DFT results

r²SCAN run on Fe6Ga2C (P4/mmm) finished: real part ε1 of the complex permittivity for 633 nm light = 2.1, ε″(633 nm) = 20
r²SCAN run on CaRh3Ga2 (P6/mmm) finished: average Bader charge of Ca = 1.45 e, average Bader charge of Rh = -0.73 e, average Bader charge of Ga = 0.37 e
r²SCAN run on Cs3Re4O4(PO4)3 (P-43m) finished: site-resolved magnetic moment (Re) = 0.26 Bohr magnetons
r²SCAN+U+rVV10 run on MnFeCl4 (C2/m) finished: shortest Fe–Cl bond length = 2.49 Å, shortest Mn–Cl bond length = 2.53 Å